Simulation summary

Q: What does LDA+SOC give for TaPd (R-3m)?
A: The formation energy is -0.16 eV/atom.

Q: What does rVV10 give for rhombohedral C$_{6}$H$_{18}$Cr$_{2}$N$_{12}$ (R$\bar{3}$) ([1$\bar{1}$00] axis strained uniaxially by +0.8%)?
A: The volume is 10.2 Å³/atom.

Task: estimate the PET-OMat-S (machine-learned potential) result for monoclinic CsRbK$_{4}$I$_{6}$ (C2/m).
Answer: volume 49.7 Å³/atom

Q: What does r²SCAN give for tetragonal TaMn$_{2}$Ga (P4/mmm) ((001)-plane biaxial strain: +1.2%) (remark: doubtful: it relaxed to a cell whose proportions differ from the given one's by over 8%)?
A: The net magnetic moment is 1.01 μB/atom.

Q: What does r2SCAN+rVV10 give for tetragonal Ni$_{4}$InSn$_{2}$Sb (I4/mmm)?
A: The formation energy is 0.14 eV/atom.

Q: What does LDA give for tetragonal MnFe$_{2}$Al (P4/mmm) (at the lattice parameters of MnFe$_{2}$Ga)?
A: The orbital moment of the most magnetic element is 0.015 μB.

Q: What does mBEEF give for tetragonal HfPd$_{8}$ (I4/mmm)?
A: The volume is 15.1 Å³/atom.

Task: estimate the r2SCAN+D3(BJ) result for monoclinic ordered Hf$_{0.5}$Zr$_{0.5}$S$_{1.25}$Se$_{0.75}$ (Pm) (under +4.5% shear between [100] and [010]).
Answer: computed smallest direct gap 0.815 eV

Q: What does vdW-DF-C09 give for Pt3Al4 (R-3m)?
A: The density of states within about 0.2 eV of the Fermi level is 0.365 states/eV per atom.

Q: What does PBEsol give for orthorhombic SrCaZnP$_{2}$ (Cmc2$_{1}$) ((001)-plane biaxial strain: -2%)?
A: The computed band gap is 0.72 eV.

Q: What does PBEsol give for rhombohedral Pb$_{7}$SSe$_{4}$Te$_{2}$ (R$\bar{3}$m) ([11$\bar{2}$0] axis strained uniaxially by +0.8%)?
A: The energy relative to the unstrained cell is 0.304 meV/atom and the uniaxial stress, positive in tension is 0.434 GPa.

Q: What does AM05 give for Li3PSe4 (Pmn21)?
A: The volume is 23.6 Å³/atom.

Task: estimate the HSE06@PBE result for calcite-type InBO$_{3}$ (under uniaxial strain of +2% in the [1$\bar{1}$00] direction, other dimensions fixed).
Answer: computed smallest direct gap 4.854 eV

Task: estimate the EAM (force field) result for tetragonal Pd$_{3}$Al (I4/mmm) (remark: doubtful: it relaxed to a cell whose proportions differ from the given one's by over 8%).
Answer: lowest optical phonon at the zone centre (negative if imaginary) 128.8 cm⁻¹

Task: estimate the SCAN+rVV10 result for BaPdAgBiSb (Pma2) (at 6 GPa).
Answer: density of states within about 0.4 eV of the Fermi level 0.352 states/eV per atom

Q: What does r2SCAN+D3(BJ)-ATM give for orthorhombic MoB ([010] axis strained uniaxially by +0.8%)?
A: The energy relative to the unstrained cell is 0.897 meV/atom and the uniaxial stress, positive in tension is 3.388 GPa.

Q: What does HSE06 give for PdIn5 (P4/mmm)?
A: The lowest optical phonon at the zone centre (negative if imaginary) is 57.94 cm⁻¹.

Task: estimate the PBEsol result for orthorhombic Ta$_{2}$O$_{5}$ (Cmmm) (initialized in the P2/m phase) (remark: without LO-TO splitting).
Answer: highest zone-center phonon frequency 855 cm-1

Task: estimate the HSE06 result for tetragonal Hf$_{2}$Ge (I4/mcm) ([110] axis strained uniaxially by -1.5%).
Answer: volume 19.2 Å³/atom

Q: What does LDA give for MoSi4C5 (R3m) (+1% biaxial strain in the (0001) plane, other dimensions held)?
A: The density of states within about 0.2 eV of the Fermi level is 0.134 states/eV per atom.

Q: What does PET-OMat-S (machine-learned potential) give for rhombohedral Fe$_{6}$Co (R$\bar{3}$m) (under 1.5 GPa)?
A: The volume is 11.4 Å³/atom.

Q: What does MACE-MPA-0 (machine-learned potential) give for hexagonal BaCo$_{3}$Cu$_{2}$ (P6/mmm)?
A: The elastic constant C44 is 45.37 GPa, the Poisson's ratio (Hill average) is 0.341, the longitudinal speed of sound in a polycrystal is 4.269 km/s, the transverse speed of sound in a polycrystal is 2.095 km/s and the elastic Debye temperature is 277.2 K.

Q: What does PBEsol give for tetragonal LaIrAs (I4$_{1}$md) ([100] axis strained uniaxially by -3%) (remark: doubtful: the average over energy may be far from the value at the Fermi level itself, and can even change the other way)?
A: The density of states within about 0.2 eV of the Fermi level is 0.558 states/eV per atom.

Task: estimate the PBEsol result for triclinic ordered Ba$_{0.5}$Sr$_{0.5}$Al$_{2}$O$_{4}$ (P1).
Answer: mean electron effective mass 0.41 m_e